{"compound": "amorphous HfO2 surface with an OH density of 6.7 nm⁻²", "system": "reaction O-H* + Ge2H6 → O-GeH3* + GeH4, A = 1.19 nm², P = 10 Pa", "method": "transition-state theory on ωB97M-V//r²SCAN+rVV10", "remark": "r2SCAN+rVV10 missed its lab check on sticking probabilities; a higher saddle may lie on the way; an approximate top, which may be no true saddle; one patch of a glass that a learned potential made", "lg(r_net / s⁻¹) per site, competing pathways excluded, T = 150 °C": -5.9, "lg(r_net / s⁻¹) per site, competing pathways excluded, T = 250 °C": -4.9, "lg(r_net / s⁻¹) per site, competing pathways excluded, T = 350 °C": -4.2, "lg(r_net / s⁻¹) per site, competing pathways excluded, T = 450 °C": -3.6}